DFT results

| formula | symmetry | method | result |
|---|---|---|---|
| MgGa6Al | P4/mmm | HSEsol | bulk modulus B 58 GPa |
| Ni2Pt | #164 | GGA-PBEsol | bulk modulus B 242 GPa |
| TiNi2Zn | #123 | HSE06 hybrid DFT | θD^el 358.8 K |
| CaSb | #194 | r2SCAN meta-GGA | a 4.791 Å |